Simulation summary

r2SCAN+rVV10//rev-vdW-DF2 predicts that the breakup of surface-bound CCHC into adsorbed CHC and a C adatom on the (211) face of iridium already carrying 5.5 oxygen atoms per square nanometer (1.09 nm² of surface per periodic cell) (remark: not checked against measurements) has a reaction energy E$_{rxn}$, non-interacting separate adsorbates of -0.72 eV.
optB88-vdW//rev-vdW-DF2 predicts that the surface reaction AlH$_{3}$I* → AlH$_{2}$I* + H* over η2-CuAl(001) (Al/Cu termination, b < c < a setting) (remark: this method puts whole depositions too far uphill) has a reaction energy E$_{rxn}$, non-interacting separate adsorbates of 0.21 eV.
HSE06-D3(BJ)//r2SCAN+rVV10 with a ωB97M-V cluster correction predicts that the etch step (*Ge)SiI3 → *GeI + SiI2(g) (SiI2 leaving) on Ge(111), with one H on each top Ge atom (1.25 nm² cell) (remark: not checked against measurements) has an energy change to the adsorbed products prior to desorption of 1.03 eV.
optB88-vdW//rev-vdW-DF2 gives the reaction SiF3* → SiF2* + F* on Co/Si-terminated CoSi2(110) (remark: not checked against measurements) a reaction energy E$_{rxn}$, non-interacting separate adsorbates of 0.41 eV.
rev-vdW-DF2 predicts that the reaction Al(CH3)* → Al* + CH3* on Al/Co-terminated CoAl(110) precovered with 7.7 Al(CH3) per nm² (0.91 nm² of surface per periodic cell) (remark: this method puts whole depositions too far uphill) has a reaction energy E$_{rxn}$, non-interacting separate adsorbates of 1.93 eV.
optB88-vdW//rev-vdW-DF2 gives the reaction H2O* + O* → 2 OH* on Al/Rh-terminated RhAl(110) precovered with 6.9 Al(CH3) per nm² (1.01 nm² of surface per periodic cell) (remark: not checked against measurements; an adsorbed state may be short-lived; the surface itself rearranges; the layer rearranges into a higher form than its reference, and a lower one may exist) a reaction energy E$_{rxn}$, non-interacting separate adsorbates of -0.71 eV.
HSE06-D3(BJ)//r2SCAN+rVV10 predicts that the reaction Zn-O-H* + TiCl4 → Zn-O-TiCl3* + HCl (next cycle's ligand exchange; following O-H* + ZnMe2 → O-ZnMe* + CH4 and then O-ZnMe* + H2O → O-Zn(OH)* + CH4; the grafted Zn is bonded to one O and one OH of the surface) on α-cristobalite SiO$_{2}$(101) slab with 4.9 single Si–OH groups per square nanometer of surface (calculated in a cell of 1.63 square nanometers) (remark: not checked against measurements) has an E$_{rxn}$ at the preferred site among those considered (non-interacting reactants to non-interacting products) of -0.79 eV.
rev-vdW-DF2 predicts that the reaction N(CH3)2* → CH3NCH2* + H* on Ni/Si-terminated NiSi(010) (axes b < a < c) (remark: not checked against measurements) has a reaction energy E$_{rxn}$, non-interacting separate adsorbates of -0.46 eV.
rev-vdW-DF2 gives the reaction Hf(cyclo[C(CH2)CHCHCHCH])(CH3O)(MeCp)(CH3)* → Hf(CH3O)(MeCp)(CH3)* + cyclo[C(CH2)CHCHCHCH]* on Si-terminated HfSi(210) (axes b < c < a) (remark: this method puts whole depositions too far uphill; an adsorbate's ring lies on the surface, and has nearly left its metal) a reaction energy E$_{rxn}$, non-interacting separate adsorbates of -0.92 eV.
RPBE//r2SCAN+rVV10 predicts that the reaction SiCl4(g) → SiCl3* + Cl* (dissociative adsorption) at two neighbouring top atoms (bare Si and bare Si) on 4H-polytype SiC(0001) otherwise covered by H (cell cross-section 0.98 nm² parallel to the surface) (remark: not checked against measurements; its electronic state is in doubt) has an energy of the product relative to the separated reactants of -1.46 eV.
r2SCAN+rVV10 predicts that the reaction Si-O + NH3 → Si-NH2 + H-O of one molecule with one Si-O bond in amorphous phase of La$_{2}$Si$_{2}$O$_{7}$ (lowest obtained in a survey of bonds of the same type) (remark: this method missed its lab check on reaction energies; a learned potential made the glass; the search is unsure in glasses with a metal) has an energy of the product minus that of the free molecule plus the empty glass of -0.31 eV.
rev-vdW-DF2 predicts that the reaction Al(Me-amd)(CH3)2* → Al(Me-amd)(CH3)* + CH3* on Al-terminated Ni2Al3(10-11) (Me-amd: N,N'-dimethylacetamidinate) (remark: this method puts whole depositions too far uphill) has a reaction energy E$_{rxn}$, non-interacting separate adsorbates of -0.70 eV.
optB88-vdW//rev-vdW-DF2 gives the reaction COOH* → CO2* + H* on Rh(211) precovered with 5.6 CO per nm² (1.07 nm² cell) (remark: not checked against measurements) a reaction energy E$_{rxn}$, non-interacting separate adsorbates of 0.06 eV.
rev-vdW-DF2 on r2SCAN+rVV10 geometries gives the reaction Ge-Se + H2O → Ge-OH + H-Se of one molecule with one Ge-Se bond in amorphous phase of GeSe (local geometry of one site selected for a low transition state: Ge–Se 2.52 Å, Ge–Se–Ge 89°, 3 Se nearest neighbours at the attacked Ge, 2 Ge at the leaving Se) (remark: the same calculation in r2SCAN+rVV10 missed its lab check on reaction energies; a learned potential made the glass; the attacked bond doesn't fully break) an energy of the product minus that of the free molecule plus the empty glass of 0.27 eV.
rev-vdW-DF2 predicts that CH$_{3}$CH$_{2}$I* → CH$_{3}$CHI* + H* on Mo(110) already carrying 2.9 × 10¹⁴ (CH$_{3}$)$_{3}$CN/cm² (1.75 nm² of surface per periodic cell) (remark: not checked against measurements) has a reaction energy E$_{rxn}$, non-interacting separate adsorbates of 1.43 eV.
rev-vdW-DF2 gives CHC(a) → C2(a) + H(a) on the Ru(0001) surface with a preadsorbed fluorine density of 11.8 atoms/nm² (1.02 nm² of surface per periodic cell) (remark: not checked against measurements; the layer rearranges into a higher form than its reference, and a lower one may exist) a reaction energy E$_{rxn}$, non-interacting separate adsorbates of 1.27 eV.
rev-vdW-DF2 gives the elementary step *SiBr$_{2}$I → *SiBr$_{2}$ + *I on tetragonal-phase MoSi$_{2}$(110) with mixed Mo/Si termination (remark: not checked against measurements) a reaction energy E$_{rxn}$, non-interacting separate adsorbates of -0.31 eV.
RPBE//rev-vdW-DF2 gives the reaction CH$_{3}$N(C)CH$_{2}$C(CH$_{3}$)O* + O* → CH$_{3}$N(C)CH$_{2}$C(CH$_{2}$)O* + OH* on the Ni(111) surface (remark: not checked against measurements) a reaction energy E$_{rxn}$, non-interacting separate adsorbates of -0.03 eV.
ωB97M-V//r2SCAN+rVV10 predicts that the etch step (*N)2(*NH)Si(NH2) + HCl(g) + H2O(g) → (*N)2(*NH)SiCl + H2O(g) + NH3(g) (HCl replacing NH2, with H2O as the proton's relay) on β-Si3N4(0001) with 6.0 NH2 and 6.0 NH per nm² (1.50 nm² cell) (remark: not checked against measurements) has a ΔE$_{rxn}$ (separated reactants → separated products) of -0.46 eV, an energy of the adsorbed product state with respect to the separated reactants of -1.17 eV and a co-desorption energy of the two gaseous products of 0.71 eV.
rev-vdW-DF2 predicts that the AlH$_{2}$* → AlH* + H* step on a θ-CuAl$_{2}$(101) slab with mixed Al/Cu termination (remark: this method puts whole depositions too far uphill) has a reaction energy E$_{rxn}$, non-interacting separate adsorbates of -0.13 eV.
r2SCAN+rVV10//rev-vdW-DF2 gives *NH$_{3}$ + *I → *NH$_{2}$ + *HI on ZrAl$_{3}$(110) (D0₂₃, Al-terminated) (remark: not checked against measurements) a reaction energy E$_{rxn}$, non-interacting separate adsorbates of 1.11 eV.
rev-vdW-DF2 on r2SCAN+rVV10 geometries predicts that the reaction Ta-N + HBr → Ta-Br + H-N of one molecule with one Ta-N bond in amorphous Ta3N5 (mean over 3 typical bonds) (remark: the same calculation in r2SCAN+rVV10 missed its lab check on reaction energies; a learned potential made the glass; the search is unsure in glasses with a metal; many such bonds gave no path; at some sites the attacked bond doesn't fully break; the energy may include a settling of the glass; at some sites the energy may include a settling of the glass) has an energy of the product minus that of the free molecule plus the empty glass of 2.19 eV.
rev-vdW-DF2//r2SCAN+rVV10 predicts that the reaction SiH2Cl* → SiHCl* + H* (decomposition of an adsorbed fragment; the group's H moves to a surface Ge atom that is two bonds from its site) at the two atoms of one dimer (Ge-SiH2Cl and Ge-Cl) on otherwise clean 1 ML Ge/Si(001)-(2×1) (cell cross-section 2.36 nm² parallel to the surface) (remark: not checked against measurements; the reference surface relaxed to a lower form) has a reaction energy ΔE of 1.12 eV and a reaction energy to the product at the most stable site found of -0.12 eV.
rev-vdW-DF2 on r2SCAN+rVV10 geometries predicts that the reaction Si-H + H2S → Si-SH + H2 of one molecule with one Si-H bond in hydrogenated amorphous silicon carbide (SiC:H) with 42% H (modelled as Si40C44H60) (at one 1.51 Å bond picked as typical, with the attacked Si bonded to 1 H and 3 C, and the leaving H to 1 Si) (remark: the same calculation in r2SCAN+rVV10 missed its lab check on reaction energies; the glass is a bond-switching model) has a ΔE$_{rxn}$ (vs. free molecule + empty glass, by-product removed to the gas phase, negative = favourable) of 0.48 eV.
rev-vdW-DF2 gives the reaction SiBrI* → SiI* + Br* on Si-terminated ZrSi2(021) (axes c < a < b) (remark: not checked against measurements) a reaction energy E$_{rxn}$, non-interacting separate adsorbates of -0.97 eV.
RPBE//r2SCAN+rVV10 predicts that the etch step (*Si)2(*SiF)SiF → the surface without it + SiF2(g) (SiF2 leaving, with its neighbour's F; doped with As; As in place of a subsurface Si, two bonds from the site) on (2×1) Si(100) with one fluorine atom chemisorbed on each atom of the surface dimers (computational cell spanning 1.18 nm² in the surface plane) (remark: not checked against measurements; a state is metallic, and so sensitive to the k-mesh; for the first to leave a perfect terrace; for very heavy doping, and the dopant's effect is uncertain by about 0.1 eV) has an energy change to the adsorbed products prior to desorption of 3.25 eV.
HSE06-D3(BJ)//r2SCAN+rVV10 gives the ligand transfer F* + GaCl3 → Cl* + GaFCl2, which hands Cl to a top Al atom (originally bonded to 5 F) on 5-coordinate surface site on α-AlF$_{3}$(01-12) (simulation cell with a 1.92 nm² cross-section parallel to the surface) (remark: not checked against measurements; the ligand ends on another atom) a ΔE$_{rxn}$ from the most strongly bound state found to the separated products of 2.56 eV.
optB88-vdW//rev-vdW-DF2 gives the dissociation of adsorbed HfNF into adsorbed HfN and F on Hf/N-terminated HfN(100) (remark: this method puts whole depositions too far uphill) a reaction energy E$_{rxn}$, non-interacting separate adsorbates of 0.39 eV.
ωB97M-V//r2SCAN+rVV10 gives the reaction N-H* + N-Ta(NH2)4* → (N)2Ta(NH2)3* + NH3 (condensation; following N-H* + TaCl5 → N-TaCl4* + HCl and then N-TaCl4* + NH3 → N-TaCl3(NH2)* + HCl and then N-TaCl3(NH2)* + NH3 → N-TaCl2(NH2)2* + HCl and then N-TaCl2(NH2)2* + NH3 → N-TaCl(NH2)3* + HCl and then N-TaCl(NH2)3* + NH3 → N-Ta(NH2)4* + HCl; the grafted Ta is bonded to one N of the surface) on NH$_{2}$- and H-covered AlN(10-10), each outermost Al bearing one NH$_{2}$ and each outermost N one H (cell cross-section 0.93 nm² parallel to the surface) (remark: not checked against measurements; a surface group had already gained or lost an atom, unlike in the equation; the initial surface has a lower form; the starting fragment isn't quite the equation's) a reaction energy ΔE$_{r}$ to the isolated products of 1.02 eV, a reaction energy to separated products at the most favorable site found of 0.11 eV and a ΔE$_{r}$ to the adsorbed product state, prior to desorption of -0.05 eV.
rev-vdW-DF2 predicts that Al(C₂H₅)Cl₂* → AlCl₂* + C₂H₅* on Al-terminated NiAl(100) (remark: this method puts whole depositions too far uphill) has a reaction energy E$_{rxn}$, non-interacting separate adsorbates of 0.08 eV.
rev-vdW-DF2 predicts that the reaction Ru(C6H6)* → Ru(cyclo[CCHCHCHCHCH])* + H* on Ru/Si-terminated CsCl-type RuSi(110) precovered with 14.4 Si per nm² (0.97 nm² of surface per periodic cell) (remark: this method puts whole depositions too far uphill; the surface itself rearranges) has a reaction energy E$_{rxn}$, non-interacting separate adsorbates of 0.39 eV.
r2SCAN+rVV10 predicts that the reaction O-AlEt2* + H2O → O-AlEt(OH)* + C2H6 (co-reactant's ligand exchange; following O-H* + AlEt3 → O-AlEt2* + C2H6; the grafted Al is bonded to two O of the surface) on hydroxylated monoclinic ZrO2(-111), with 4.5 bridging OH per nm² (1.33 nm² cell) (remark: not checked against measurements; other bonds change too) has a ΔE$_{rxn}$ (separated reactants → separated products) of -2.07 eV, a pre-desorption reaction energy E$_{rxn}$ (vs. separated reactants) of -2.37 eV and an energy required to desorb the gaseous product of 0.30 eV.